With r2SCAN with HSE06 band edges, we obtain for a V_Sr center in double perovskite Sr2MgMoO6 (I4/m, #87) (remark: further charges may be stable) a spectral width of the emission at T = 300 K (e⁻ capture, initial q = -1) of 0.62 eV.
With r2SCAN with HSE06 band edges, we obtain for a F_O center in monoclinic CdPtGeO5 (C2/c, #15) (Wyckoff position 4e at (0, 0.09, 0.25)) an emission linewidth at 300 K for hole capture by the 0 charge state of 0.49 eV.
Calculations on a V_As center in cubic ordered In0.25Al0.75As (P-43m, #215) with DD-RSH-CAM yield an emission linewidth at 300 K for hole capture by the 0 charge state of 0.35 eV.
With r2SCAN with HSE06 band edges, we obtain for a H_i center in 10H-ZnS an emission linewidth at 300 K for hole capture by the -1 charge state of 0.50 eV.
With HSE, we obtain for a Mn_i center in diamond (C) a spectral width of the emission at T = 300 K (e⁻ capture, initial q = +1) of 0.39 eV.
With r2SCAN with HSE06 band edges, we obtain for Si on Al's site in La3BeAlS7 (P63) (remark: further charges may be stable) an emission linewidth at 300 K for hole capture by the -1 charge state of 0.46 eV.
With r2SCAN with HSE06 band edges, we obtain for Be on Al's site in Mg2Al4Si5O18 (Cccm) (site 8k at 0.25 0.25 0.25) (remark: further charges may be stable) a spectral width of the emission at T = 300 K (e⁻ capture, initial q = 0) of 0.88 eV.
Calculations on a N_O center in zeta-Nb2O5 (8f site at (0.11, 0.45, 0.97)) with r2SCAN with HSE06 band edges yield a spectral width of the emission at T = 300 K (e⁻ capture, initial q = 0) of 0.62 eV.